{"compound": "PtTiS₄", "space_group": "P4₁22, No. 91", "method": "r²SCAN+rVV10", "ΔEf [eV per atom]": -0.92}
{"compound": "LaPO4", "space_group": "P21/c", "expt.": "formation enthalpy = -1912.5 kJ/mol, or -3.3036 eV/atom (monoclinic, 298 K)", "method": "HSE06", "ΔEf [eV per atom]": -3.19}